| Formula | Symmetry | Case | Functional | Average electron effective mass [m0] |
|---|---|---|---|---|
| AlGaSe2 | Cm | - | vdW-DF2 | 0.16 |
| BaTiV2O8 | P-3m1 | - | DFT-PBEsol | 1.03 |
| C12O12Ru4S4 | I-43m | at 1.5 GPa | r²SCAN+rVV10 | 2.78 |
| ordered PbI1.5Br0.5 | P-3m1, trigonal | in the unit cell of Ba2I3Br | optB88-vdW | 0.51 |